Calculated properties

According to HSE06 ΔSCF on r2SCAN geometries, S on O's site next to a vacancy of O in wurtzite ZnO (space group P63mc) (charge 0, atom: Zn with 2 O at 2.00 Å, 1 S at 2.27 Å and 2 Zn at 2.63 to 2.64 Å, 1.6 Å from the defect) (remark: such values missed their lab check, which had only other elements) has a ΔEB(Zn 2p) relative to the perfect crystal of 0.52 eV.
According to RPBE, an O vacancy near the interface of amorphous Al2O3 on bixbyite In2O3(001) (0.1 Å into the bixbyite In2O3 from interface 2, total charge 0, reaction: the O vacancy + H2 → 2 H on its cations) (remark: one path at one site in one model; may include a change elsewhere in the stack; not checked against measurements) has an initial-state energy relative to the isolated neutral site and gas-phase H2 of 1.41 eV and a final-state energy relative to the isolated neutral site and gas-phase H2 of 0.69 eV.
At the transition-state theory with Eckart tunneling on ωB97M-V//ωB97X-D3(BJ) level, the gas-phase reaction Mo(CO)5 + Si(NH2)(OSiH3)3 → MoH(NHSi(OSiH3)3)(CO)5 (second reactant: a molecular model of an amino group on oxide; surface modeled: silicon oxynitride) (remark: not checked against measurements; the pair has a much lower bound form, so the molecule may stay on the site instead) shows a log₁₀ of the rate coefficient in cm³ molecule⁻¹ s⁻¹ at 100 °C in the high-pressure limit of -26.5, a log₁₀ of the rate coefficient in cm³ molecule⁻¹ s⁻¹ at 200 °C in the high-pressure limit of -24.4, a log₁₀ of the rate coefficient in cm³ molecule⁻¹ s⁻¹ at 300 °C in the high-pressure limit of -23.0 and a log₁₀ of the rate coefficient in cm³ molecule⁻¹ s⁻¹ at 400 °C in the high-pressure limit of -22.0.
At the r2SCAN+rVV10 level, a surface Ru atom (bonded to O and 9 Ru, and to Cl of the adsorbate; 1.1 Å below the adsorbate-free surface's top heavy atom; one of 2 alike) beside intact adsorbed ZrCl4 on (0001) face of ruthenium with 25% of its hcp hollows filled by oxygen in a 2×2 superstructure (at a coverage of 0.99/nm²) shows a r(Ru-O) of 2.01 Å, a minimum bond distance r_min(Ru–Ru) of 2.57 Å, a longest Ru–Ru bond length of 2.86 Å and a surface–adsorbate Ru–Cl bond length of 2.69 Å.
According to rev-vdW-DF2, Ti(N(CH3)2)(NH) adsorbed on N/Ti-terminated TiN(100) has a net QTAIM charge on the adsorbate of -0.31 e, a work-function difference between the surface with and without the adsorbate, one adsorbate per 1.07 nm² of 0.07 eV and a largest harmonic frequency of the adsorbed species of 3427 cm-1.
At the optB88-vdW//rev-vdW-DF2 level, the reaction PF* → F* + P* on Mo/N-terminated β-Mo2N(001) (remark: the same calculation in rev-vdW-DF2 missed its lab check; the saddle is mainly another motion than the bond's breaking) shows an ETS − EIS, with the adsorbed reactant as initial state of 0.40 eV.
According to binary-encounter-Bethe (BEB) theory on Hartree-Fock orbitals with an ωB97M-V threshold, gaseous ZrF3(OH) (name: trifluoro(hydroxo)zirconium) (remark: not checked against measurements; Hartree-Fock's electronic state may differ from DFT's) has a total electron ionization (EI) cross-section maximum of 7.93 Å² and an energy of the electron-impact ionisation cross-section maximum of 114 eV.
At the r2SCAN level, a Sr substitutional on Ga (Sr_Ga) in beta-gallium oxide (charge state -1, at the Ga site coordinated by 6 O at 1.94–2.07 Å) (remark: such values missed their lab check, which had only other elements) shows an average change in gallium 2p binding energy from its perfect-crystal value for 2 atoms 3.1 Å from the defect center (initial-state approximation) of -0.48 eV, an average change in gallium 2p binding energy from its perfect-crystal value for 2 atoms 3.2 Å from the defect center (initial-state approximation) of -0.33 eV, an initial-state Ga 2p core-level binding energy shift relative to the pristine crystal, averaged over 2 atoms at 3.3 Å from the defect center (lower value of 2 inequivalent site types at that distance) of -0.42 eV, a Ga 2p BE shift vs. defect-free bulk in the initial-state approximation (single atom 3.3 Å from the defect centre, higher-valued of 2 environments at this distance) of -0.32 eV and an initial-state ΔBE(Ga 2p) vs. defect-free crystal (single atom at r = 3.4 Å from defect center) of -0.49 eV.
At the transition-state theory on optB88-vdW//r2SCAN+rVV10 level, (dimethylamino)trimethylsilane adsorbed on GaN(0001) slab in which three of every four top gallium atoms carry OH and the fourth carries H2O (surface cell area 1.05 nm²) (remark: not checked against measurements; the polar slab has an unscreened field; the slab has a lower form) shows an activation energy of non-dissociative desorption at 250 °C (Arrhenius) of 0.67 eV, a log10[k_des,mol (s⁻¹)] at 150 °C of 9.8, a log10[k_des,mol (s⁻¹)] at 250 °C of 11.4, a log10[k_des,mol (s⁻¹)] at 350 °C of 12.4 and a log10[k_des,mol (s⁻¹)] at 450 °C of 13.1.
According to r2SCAN on HSE06 geometries, an interstitial H atom (H_i) in monoclinic hafnium oxide (charge 0, spin 1/2, about C1 symmetry, nucleus: O with 3 Hf at 2.05 to 2.14 Å and 1 H at 2.18 Å, 2.18 Å from the atom with the most spin) (remark: this charge is never the stable one) has a ¹⁷O nuclear quadrupole coupling e²Qq/h of -0.58 MHz and an integrated spin magnetization in the atom's Voronoi volume of 0.026 electrons.
At the CCSD(T)//ωB97X-D3(BJ) level, the gas-phase dissociative electron attachment e⁻ + MoMeCl2 → MoCl2 + CH3⁻ (remark: not checked against measurements) shows an Eth (thermochemical, 0 K) of 2.40 eV.
At the PBEsol level, the 8-formula-unit anatase TiO2 cell containing 1 substitutional B_Ti and 1 interstitial H_i (lowest-energy configuration found, zero stress, space group P1) (remark: not checked against measurements) shows a lowest zone-center optical phonon frequency of the 25-atom cell without LO-TO splitting of 60 cm-1 and an ω_max(Γ) (optical modes, 25-atom cell, no LO-TO splitting) of 2888 cm-1.